DFT results

HSE06 on r2SCAN+rVV10 geometries gives polar o-Hf₀.₅Zr₀.₅O₂ co-doped with cation-site Sc (6.25%) and anion-site Cl (3.12%) (unstressed, one Hf₁₅Zr₁₅Sc₂O₆₂Cl₂ SQS, uniform polarization inversion, polar → tetragonal → reversed polar) (remark: the tetragonal structure is distorted) a calculated electronic band gap (at the transition state) of 5.42 eV.
PBEsol predicts that perovskite SrZrO₃ with 1 Y and 1 Nb both substituting for Zr per 8 formula units (most stable configuration found, cell and ions fully relaxed, P-1 symmetry) (remark: not checked against measurements) has a calculated electronic band gap of 2.83 eV.
HSE06 on r2SCAN+rVV10 geometries gives polar orthorhombic (Pca21) Hf0.5Zr0.5O2 with Ti on 12.5% of the cation sites (clamped to the polar phase's (001) plane at +2% biaxial strain, in its own lowest orientation, one quasi-random Hf14Zr14Ti4O64 cell) (remark: not checked against measurements) a calculated electronic band gap (counting any defect levels) of 4.68 eV.
HSE06 on r2SCAN+rVV10 geometries predicts that w-ZnO:Ca with Ca at 25% of cation sites ((0001) epitaxial film, +3% biaxial strain, alloy modeled by one Zn₃₆Ca₁₂O₄₈ SQS, polarization reversal of 48 formula units along the lowest path found without constraints) has a calculated electronic band gap (at the transition state) of 3.15 eV.
HSE06 on r2SCAN+rVV10 geometries gives a parallel GaSe-type AlSe/ZrS₂ heterobilayer (AlSe on top) in AbC/AbbA stacking (stacking listed bottom to top, anions in uppercase, layers strained to a common in-plane lattice constant) (remark: not checked against measurements) a calculated electronic band gap of 1.32 eV.
HSE06 on r2SCAN+rVV10 geometries predicts that polar orthorhombic (Pca21) HfO2 with Gd on 6.25% of the cation sites and compensating vacancies on 1.56% of the O sites ((001) film at -3% biaxial strain, one quasi-random Hf30Gd2O63 cell, uniform polarization reversal with oxygen crossing the cation planes, through Pbcm) (remark: 4f levels left out) has a calculated electronic band gap (at the transition state) of 4.76 eV.
HSE06 gives Al-P co-doped m-Hf₀.₅Zr₀.₅O₂ (P21/c), 3.12 cat% Al and 3.12 cat% P (zero stress, one Hf₁₅Zr₁₅AlPO₆₄ special quasirandom structure (SQS)) (remark: not checked against measurements) a calculated electronic band gap (counting any defect levels) of 5.46 eV.
HSE06 on r2SCAN+rVV10 geometries predicts that a parallel bilayer of MgCl2 on PtSe2 in AbC BcA stacking (sites lettered from the bottom, anions in capitals, strained to a common lattice) (remark: not checked against measurements) has a calculated electronic band gap of 1.90 eV.
r2SCAN predicts that rock salt GaN with Zn on 8.33% of the cation sites and Ge on 8.33% of the cation sites (stress-free, one quasi-random Ga40Zn4Ge4N48 cell) (remark: the same calculation in HSE06 missed its lab check) has a calculated electronic band gap (counting any defect levels) of 0.82 eV.
rev-vdW-DF2 with spin-orbit coupling predicts that AbC/AbC-stacked PtSSe over PtS₂ (S, Pt and Se planes from the bottom up) (stacking listed bottom to top, anions in uppercase, layers strained to a common in-plane lattice constant) (remark: not checked against measurements) has a calculated electronic band gap of 0.54 eV.
PBEsol predicts that tetragonal (P42/nmc) HfO2 with La on 12.5% of the cation sites and compensating vacancies on 3.12% of the O sites (clamped to the polar phase's (001) plane at +2% biaxial strain, in its own lowest orientation, one quasi-random Hf28La4O62 cell) (remark: not checked against measurements; the tetragonal cell is distorted, and is tetragonal only on average) has a calculated electronic band gap (counting any defect levels) of 4.09 eV.
DD-PBE0 on r2SCAN+rVV10 geometries gives (Na, Nb) co-substituted perovskite BaTiO₃ (4 Na on Ba sites and 4 Nb on Ti sites per 8 formula units) (one SQS realization, σ = 0, space group Cc) (remark: not checked against measurements) a calculated electronic band gap of 3.30 eV.